{"compound": "Ba2ZnAgN", "space_group": "P4/mmm", "method": "r²SCAN", "ρ_0λ along c [10⁻¹⁶ Ω m²]": 9.378}
{"compound": "In3B2P3As2", "space_group": "Imm2", "method": "MACE-MPA-0 (machine-learned potential)", "formation enthalpy [eV per atom]": 0.08}
{"compound": "TiVN", "space_group": "P4/nmm", "method": "LDA", "average volume per atom [Å3/atom]": 10.5}
{"compound": "LuSb2O4Cl", "space_group": "P4/mmm", "system": "+1.6% biaxial strain in the (100) plane", "method": "GGA-PBEsol", "low-frequency dielectric constant": 39.9}
{"compound": "In4Sn", "space_group": "C2/m", "system": "-1.5% biaxial strain in the (001) plane", "method": "GGA-PBEsol", "average volume per atom [Å3/atom]": 25.2}
{"compound": "Ta3W2V", "space_group": "P4/mmm", "method": "HSE03", "wavenumber of the lowest-lying optical phonon at the Brillouin zone centre (negative if imaginary) [cm-1]": 55.99}
{"compound": "Zn2CdHgS4", "space_group": "P-42m", "method": "GLLB-SC", "electron effective mass [mₑ]": 0.15}
{"compound": "Ti3Si4C7", "space_group": "R3m", "method": "r²SCAN+SOC", "remark": "doubtful: it includes the strain energy of another functional's geometry", "formation enthalpy [eV per atom]": -0.27}
{"compound": "Hf3NbC2Si2", "space_group": "P3m1", "method": "r²SCAN+rVV10", "N(E) within ~0.2 eV of E_F [states/eV per atom]": 0.438}
{"compound": "stannite-type Cu2HgSnS4", "system": "+2% uniaxial strain along [110], other dimensions held", "method": "r²SCAN", "remark": "without LO-TO splitting", "highest phonon wavenumber at q = 0 (without LO–TO splitting) [cm-1]": 334}
{"compound": "TaPdAl", "space_group": "I4mm", "method": "r²SCAN", "formation enthalpy [eV per atom]": -0.56}
{"compound": "Hf3Mo2WN6", "space_group": "R32", "method": "BEEF-vdW", "remark": "doubtful: the cell and its end members may not have kept one structure", "E_mix (ref. HfWN2 and HfMoN2, both P-6m2) [meV/atom]": -7.058}
{"compound": "HgZn4Te5", "space_group": "I-4m2", "system": "at 2 GPa", "method": "GGA-PBEsol", "average volume per atom [Å3/atom]": 28.1}
{"compound": "RuTaCN", "space_group": "Amm2", "method": "r²SCAN+SOC", "formation enthalpy [eV per atom]": -0.21}
{"compound": "PdAl", "space_group": "R-3m", "method": "r²SCAN", "bulk modulus B [GPa]": 172}
{"compound": "PdCuAsSe", "space_group": "P4/nmm", "method": "SCAN", "remark": "doubtful: it includes the strain energy of another functional's geometry", "formation enthalpy [eV per atom]": -0.11}